Calculations on ZnSbP [P3m1, No. 156] with rVV10 yield an elastic constant C13 of 34.81 GPa, an elastic constant C33 of 75.44 GPa, an elastic constant C44 of 2.69 GPa and a Poisson's ratio (Hill average) of 0.389. Calculations on Ta4WMoRu2 [Amm2, No. 38] with GGA-PBEsol yield a bulk modulus of 268 GPa.